Simulation summary

With r2SCAN+rVV10, we obtain for ZnInNS [R3m, no. 160] a ΔHf of -0.51 eV per atom.